Simulation summary

- TiVO4 (space group I-4m2, No. 119), -1.2% biaxial strain in the (110) plane: PBEsol volume 10.8 Å³ per atom